With rev-vdW-DF2, we obtain for the surface step TaCl₅* + H* → TaCl₄* + HCl* on the Si-terminated TaSi₂(101̄2) surface carrying 13.8 preadsorbed H per nm² (1.53 nm² surface supercell) (remark: the surface itself rearranges; the layer rearranges into a higher form than its reference, and a lower one may exist; the barrier may be too low, as DFT didn't follow the whole path; DFT didn't follow the whole path) a Ta-Cl distance in the transition state (breaking bond) of 3.17 Å, a Cl-H distance in the transition state (forming bond) of 1.33 Å, a magnitude of the transition state's imaginary frequency (rigid slab) of 41 cm-1, a net Bader charge on the adsorbate in the transition state of -0.01 e and a zero-point correction to the forward barrier of -0.03 eV.